- low-density a-InGaZnO4 (ρ = 5.24 g/cm³), O atom (bonded to 1 In, 1 Ga and 1 Zn; 3.26 Å from the defect) at an O vacancy (charge +2; the missing O was bonded to 1 In, 1 Ga and 1 Zn; nearest metals Ga at 2.1 Å, In at 2.4 Å, Zn at 2.4 Å, Zn at 2.8 Å and In at 3.2 Å): DFT (r2SCAN) (remark: not checked against measurements; a learned potential made the glass; without the cell's charged background, about 0.2 eV higher per unit of positive charge; with the core hole its sign may differ) O 1s binding energy shift in the initial-state approximation, relative to the O mean in the pristine film -0.45 eV, initial-state ΔBE(O 1s) vs. the same atom without the defect -0.04 eV